Simulation summary

A surface Cu atom (bonded to 2 O, and to Cl of the adsorbate; level with the adsorbate-free surface's top heavy atom) beside reacted Si2Cl6 (split into Cl4Si2 (on Cu and O) and 2 × Cl (on Cu)) on bare Cu2O(111) (coverage 0.81 per nm²) was studied in r2SCAN ΔSCF on r2SCAN+rVV10 geometries (remark: its lab check passed, but had no case like this; another termination may be more stable; the surface is metastable, as it has a lower form; other products may be lower; less sure for a transition metal in a compound), where its Cu 2p3/2 BE shift from the substrate line (initial-state part only) equals -0.01 eV.